First-principles data

[SCAN] Mg4AlNbO8 (space group No. 82), neutral Mg monovacancy, 28-atom cell, from the pure elements (remark: doubtful: it includes the strain energy of another functional's geometry): E_form = 8.25 eV
[DFT-PBE] CaMg, film with its surfaces parallel to the (11-20) planes, about 7 Å thick ({110} on the underlying cubic axes), with Li for the outermost Ca: N(E) within ~0.2 eV of EF = 0.873 states/eV per atom
[vdW-DF2] ordered InP0.5Sb0.5 (space group No. 115): computed energy band gap = 0.00 eV
[DFT (LDA)] AlCu, film with its surfaces parallel to the (100) planes, about 11 Å thick, with Sn for the outermost Al: N(E) within ~0.2 eV of EF = 0.290 states/eV per atom